rev-vdW-DF2 predicts that cyclo[CH(O)CH2CH2CHCHCH] adsorbed on Rh(111) has a shortest interfacial O–Rh bond, adsorbate O to surface Rh of 2.09 Å, a shortest interfacial C–Rh bond, adsorbate C to surface Rh of 2.10 Å, an O–C bond length in the adsorbate of 1.44 Å and a maximum C-C bond length within the adsorbate of 1.53 Å. ωB97M-V/C-PCM//B3LYP-D4 predicts that aqueous Ge-H bond oxidation with AcOOH as the oxidant in the GeH₂(SiH₃)-H cluster used to model SiGe (oxidation by a one-step mechanism, 1 mol dm⁻³ etchant, 3 explicit water molecules added) (remark: this method missed its lab check) has a free energy of the pre-reaction complex with respect to the isolated reactants at 25 °C of 36.9 kJ mol⁻¹ and a ΔG of the product complex vs. separated reactants (25 °C) of -327.5 kJ mol⁻¹. HSE06 on r2SCAN geometries predicts that a Ga atom (bonded to 4 O at 1.82 to 1.90 Å) in amorphous multicomponent oxide with In, Ga and Zn cations in a mole ratio of 2:1:2 (defect-free, melt-quenched sample 3) (remark: such values missed their lab check; a learned potential made the glass) has a ⁷¹Ga quadrupolar coupling constant C_Q of -12.2 MHz. LAK on r2SCAN geometries predicts that a Ga atom (bonded to 4 O; 3.28 Å from the defect) at interstitial H (charge -1; as a hydroxyl; nearest metals In at 2.4 Å, In at 2.6 Å, Zn at 2.6 Å, In at 2.6 Å and In at 3.3 Å) in amorphous multicomponent oxide with In, Ga and Zn cations in a mole ratio of 2:1:1 (remark: such values missed their lab check; a learned potential made the glass; it may ionize in a larger cell; metals trap two of the electrons, and in HSE06 such forms are almost never as stable as charge +1) has a ⁷¹Ga quadrupolar coupling constant C_Q of 12.2 MHz.